{"formula": "Σ27 (115)[1-10] symmetric tilt grain boundary in bcc Ta", "xc": "r2SCAN", "remark": "not checked against measurements; may depend on the cell's size", "work of separation from the relaxed surface energies of the pristine crystal [J/m²]": 4.29}